Computed values

PBEsol run on co-substituted antipolar Pbca-ZrO2 with Sc at a cation fraction of 6.25% and H at an anion fraction of 3.12%, zero pressure, one Zr30Sc2O62H2 SQS (remark: not checked against measurements) finished: shortest lattice parameter of the pseudocubic cell = 5.018 Å, intermediate axis length of the pseudocubic unit cell = 5.073 Å, longest edge of the pseudocubic cell = 5.238 Å
PBE0-D3(BJ)/SMD//B3LYP-D4 run on HF-mediated Si–O bond scission in the SiO2 model cluster Si(OH)3-OSi(OH)3 in water, associative attack at 1 molar etchant, with 3 more water molecules included explicitly (remark: this method missed its lab check) finished: Gibbs free energy of the reactant complex relative to the separated reactants at 25 °C = 4.1 kJ/mol
vdW-DF2 run on SiH2I2 on the Ti-ended clean TiN(111) slab, coverage 1.08 per nm², reacted: split into SiH (on Ti), H (on Ti) and 2 × I (on Ti), 1 Si-H and 2 I-Si bonds opened finished: shortest bond from adsorbate I to surface Ti = 2.86 Å
harmonic transition-state theory on r2SCAN+rVV10//rev-vdW-DF2 run on reaction Rh(CH2CHCH2)(CO)* → Rh(CH2CHCH2)* + CO* on Si-terminated MnP-type RhSi(011) (axes b < a < c) precovered with 6.3 Cl per nm², 1.58 nm² surface supercell (remark: the same calculation in rev-vdW-DF2 missed its lab check on clean surfaces' barriers; the barrier may be far too high, as the path may not begin at the reactant's lowest pose) finished: 200 °C forward rate constant, log10(k/s⁻¹) = 1.4, 300 °C forward rate constant, log10(k/s⁻¹) = 3.4, 400 °C forward rate constant, log10(k/s⁻¹) = 4.9, log10(k_rev/s⁻¹) at 300 °C, per site at unit coverages = 1.7
HSE06-D3(BJ)//r2SCAN+rVV10 run on hydroxylated m-HfO2(-111) with 2.3 terminal and 2.3 bridging OH per nm², reaction O-H* + SiH2(NHtBu)2 → O-SiH2(NHtBu)* + tBuNH2 (first ligand exchange), 1.31 nm² surface cell (remark: not checked against measurements) finished: overall reaction energy ΔE (isolated reactants → isolated products) = -0.60 eV, final-state energy with the by-product desorbed, referenced to the isolated reactants (best site found) = -1.95 eV, net energy change for adsorption plus surface reaction, starting from separated reactants and excluding product desorption = -1.29 eV, ΔE_des (gaseous product) = 0.69 eV
PBEsol on r2SCAN+rVV10 geometries run on free-standing ZrO2 slab (parent phase: non-polar orthorhombic Pbcn, orientation: (110), cation layers: 6), Miller indices referred to a 5.0 × 5.6 × 5.2 Å cell, clean surface, symmetry-constrained (remark: not checked against measurements; the Pbcn crystal isn't quite a minimum; keeps its phase only while its symmetry is held) finished: surface energy γ (mean of both faces) = 1.4 J m⁻², total energy relative to the bulk m-phase (P21/c) = 440.8 meV per cation, vacuum-level difference ΔE_vac between the two sides (absolute value) = 0.00 eV
r2SCAN run on amorphous Ga-Zn-O with Ga:Zn = 1:2, O atom (bonded to 2 Ga and 1 Zn; 2.72 Å from the defect) at an O vacancy with one H 2.1 Å away (charge +1; as H on metal; the missing O was bonded to 3 Ga; the metals nearest to the vacant site are Ga at 1.9 Å, Ga at 2.2 Å, Ga at 2.4 Å, Zn at 2.6 Å and Zn at 2.7 Å) (remark: not checked against measurements; a learned potential made the glass; without the cell's charged background, about 0.2 eV higher per unit of positive charge; with the core hole its sign may differ) finished: initial-state O 1s core-level binding energy shift relative to the O average in the defect-free film = -0.05 eV, ΔE_B(O 1s, initial state) with respect to the same site in the defect-free cell = -0.15 eV
r2SCAN run on amorphous indium gallium zinc oxide with an atomic ratio of In:Ga:Zn = 3:2:1, Ga atom (bonded to 4 O; 3.48 Å from the defect) at an O vacancy holding one H (charge -1; as H on metal; the missing O was bonded to 4 In; nearest metals In at 1.9 Å, In at 2.1 Å, In at 2.4 Å, In at 2.9 Å and Ga at 3.5 Å) (remark: such values missed their lab check; a learned potential made the glass; it may ionize in a larger cell; metals trap two of the electrons, and in HSE06 such forms are almost never as stable as charge +1) finished: C_Q(⁷¹Ga) = 21.8 MHz, EFG asymmetry parameter η = 0.74
one-shot HSE06 on r2SCAN+rVV10 orbitals and geometries run on freestanding (001)-oriented monoclinic Hf0.5Zr0.5O2 (P21/c) thin film with a thickness of 6 cation layers, 2×1 lateral cell, Hf and Zr alternating plane by plane, bare surfaces, 2 Gd on Hf sites and 1 O vacancy per 53 Å² cell, dopants in the middle layers (remark: not checked against measurements) finished: energy to dissolve cubic bixbyite Gd2O3 in the host and precipitate monoclinic HfO2 = 0.566 eV per Gd
DLPNO-CCSD(T)/CBS//B3LYP-D4 plus ωB97M-V/SMD solvation run on Si-Si scission by HF(aq) (Si model cluster: SiH(SiH3)2-SiH3), A-type (associative) path, +1 explicit H2O, 1 M etchant (remark: this method missed its lab check) finished: Gibbs free energy barrier at 25 °C (largest rise from the reactants or any preceding minimum) = 178.5 kJ/mol, log10 k (Eyring, per bond, k in s⁻¹, 25 °C, 1 M etchant) = -18.5
r2SCAN ΔSCF on r2SCAN+rVV10 geometries run on a-SiO2 with F coverage of 4.1 nm⁻², N atom (bonded to 2 C and Mo) of intact adsorbed Mo(NtBu)2(NMe2)2, 0.69 nm⁻² coverage (remark: its lab check passed, but had no case like this; one small patch, and a learned potential made the glass; the surface is metastable, as it has a lower form) finished: BE(N 1s) relative to E_vac of the surface prior to adsorption (single-line experimental calibration) = 403.94 eV
HSE06 on r2SCAN geometries run on amorphous Ga-Zn-O with Ga:Zn = 5:1, O atom (bonded to 3 Ga; 3.43 Å from the defect) at an O vacancy (charge +2; the missing O was bonded to 2 Ga and 1 Zn; nearest metals Ga at 2.1 Å, Ga at 2.5 Å, Zn at 2.6 Å, Ga at 2.9 Å and Ga at 3.3 Å) (remark: such values missed their lab check; a learned potential made the glass; includes a lasting rearrangement of the glass) finished: ¹⁷O NMR quadrupolar coupling parameter C_Q = 5.67 MHz